First-principles data

LiSr2AlSi2 (P-4m2); PBE; ρ: 3.10 g cm⁻³; E_hull (compound itself excluded from the hull): -17 meV per atom; cohesive energy of the solid: 3.31 eV per atom; D(E_F): 0.17 per eV per atom